Calculated properties

Task: estimate the r²SCAN+rVV10 result for Cmcm InBr(010)/R-3m Bi2Te3(0001).
Answer: work of separation 0.268 J/m², shortest distance across 3.44 Å and interface dipole -0.0907 eV